According to hybrid DFT (HSE06), monoclinic BaSr$_{2}$O$_{3}$ (No. 15) has a theoretical band gap of 4.2 eV.
At the r2SCAN+rVV10 level, rhombohedral In$_{6}$GaSb$_{7}$ (No. 146) shows a formation enthalpy of -0.2 eV per atom.
At the r2SCAN+D3(BJ) level, triclinic C$_{10}$H$_{12}$N$_{2}$O$_{8}$S$_{2}$ (No. 2) (P = 0.5 GPa) shows an a-axis length of 6.731 Å, a unit cell dimension b of 6.833 Å, a unit cell dimension c of 7.836 Å, a crystal density of 1.747 g/cc, an avg. NN distance r$_{NN}$ of 1.184 Å and a smallest first-neighbour distance of hydrogen of 1.038 Å.
According to rVV10, orthorhombic C$_{6}$H$_{5}$I$_{2}$N (No. 19) ((010) biaxial strain, ε = +1%) has a m$_{h}$* (harmonic average over directions) of 3.492 m_0, a strain energy E$_{s}$ of 0.119 meV/atom and a mean in-plane stress σ$_{∥}$ (positive = tensile) of 0.143 GPa.
According to DFT (r2SCAN), Si3GeC2 (Cmc21) (+1% uniaxial strain along [100]) has an effective mass of electrons of 0.31 m_0.
According to DFT (r2SCAN), monoclinic ordered K$_{2}$PtTe$_{1.5}$Se$_{0.5}$ (No. 8) ((100) biaxial strain, ε = +1.6%) has a V/N of 32 Å³/atom.
At the DFT (r2SCAN) level, trigonal Nb$_{2}$Os (No. 164) shows an electronic DOS in a window of about ±0.2 eV centered on the Fermi energy of 0.576 states/eV per atom and a Fermi velocity averaged over the Fermi surface of 6.003 10⁵ m/s.
According to BEEF-vdW, monoclinic Cs$_{2}$CoSeSF (No. 8) (remark: doubtful) has an effective mass of electrons of 0.98 m_0.
According to SevenNet-0 (machine-learned potential), orthorhombic Ta$_{2}$Pd$_{3}$Pt$_{3}$ (No. 47) has a G$_{VRH}$ of 51.82 GPa, a Young's modulus (Voigt–Reuss–Hill average) of 144.9 GPa, a Poisson's ratio (Hill) of 0.398, an aggregate compressional wave velocity V$_{P}$ of 4.285 km s⁻¹, an isotropic aggregate V$_{S}$ of 1.765 km s⁻¹ and a θ$_{D}$ from elastic constants of 237.0 K.
According to DFT-PBEsol, hexagonal Sc$_{3}$Zn$_{4}$Si$_{2}$ (No. 189) has an electronic DOS in a window of about ±0.2 eV centered on the Fermi energy of 0.358 states/eV per atom, a G$_{VRH}$ of 77.96 GPa, a Young's modulus (Voigt–Reuss–Hill average) of 187.4 GPa, a second-order elastic constant C$_{11}$ of 193.8 GPa, a second-order elastic constant C$_{12}$ of 49.77 GPa and a second-order elastic constant C$_{13}$ of 67.17 GPa.
According to r2SCAN-L, tetragonal Li$_{4}$OBr$_{2}$ (No. 139) (remark: doubtful: the cell isn't fully relaxed) has a m$_{h}$* (harmonic average over directions) of 2.498 m_0.
At the AM05 level, orthorhombic Cu$_{6}$GaSb (No. 25) shows a θ$_{D}$ from elastic constants of 333.7 K.
According to hybrid DFT (HSE06), rhombohedral lutetium oxyfluoride (No. 166) has a theoretical lowest direct bandgap of 6.957 eV.
At the DFT-PBEsol level, tetragonal Pd$_{6}$NiBi (No. 123) (uniaxial [001] strain of +2%, laterally clamped) shows a net spin moment of 0.2 μB per atom.
At the hybrid DFT (HSE06) level, monoclinic Sr$_{2}$Pb$_{2}$Mg$_{2}$P$_{2}$BiSb (No. 8) (lattice fixed to that of Sr$_{2}$Ca$_{2}$Mg$_{2}$P$_{2}$BiSb) shows a theoretical lowest direct bandgap of 1.074 eV.
At the SCAN+rVV10 level, tetragonal TaBAsO (No. 129) shows a formation enthalpy of -0.3 eV per atom.
At the DFT-PBEsol level, orthorhombic MnGa$_{6}$ (No. 63) shows an avg. NN distance r$_{NN}$ of 2.498 Å, an a-axis length of 7.469 Å, a unit cell dimension c of 8.874 Å and a mean first-shell distance at the Ga site of 2.849 Å.
According to TM, Ta2MoS4Se2 (P-6m2) (+1.5% biaxial strain in the (0001) plane) has an electronic DOS in a window of about ±0.2 eV centered on the Fermi energy of 0.594 states/eV per atom.
At the r2SCAN+D3(BJ) level, monoclinic AsSb (No. 12) shows a formation enthalpy of 0.0 eV per atom.
According to DFT (r2SCAN), MnNi5 (P-62m) (-2.25% biaxial strain in the (0001) plane) has a theoretical band gap of 0.0 eV.
At the rev-vdW-DF2 level, rhombohedral Sr$_{4}$Se$_{3}$ (No. 166) shows an incompressibility of 33 GPa.
At the SCAN level, tetragonal VPt$_{4}$Ge$_{3}$ (No. 139) (remark: doubtful) shows a V/N of 15 Å³/atom.
According to DFT (r2SCAN), orthorhombic ordered Hf$_{0.5}$Zr$_{0.5}$V$_{3}$Ge$_{2}$ (No. 38) ((001) biaxial strain, ε = +1.2%) has an a-axis length of 5.185 Å, a unit cell dimension b of 5.180 Å, a unit cell dimension c of 13.96 Å, a crystal density of 7.673 g/cc, an avg. NN distance r$_{NN}$ of 2.607 Å and a smallest first-neighbour distance of vanadium of 2.579 Å.
At the DFT-PBEsol level, tetragonal ZnMoF$_{6}$ (No. 123) (P4/mmm ordering, 67% unlike pairs) shows an electronic DOS in a window of about ±0.4 eV centered on the Fermi energy of 0.344 states/eV per atom, a near-E$_{F}$ spin polarization of 95.41 %, a maximum local spin moment of 1.666 Bohr magnetons and an energy relative to the Fm$\bar{3}$m ordering of 29.88 meV/atom.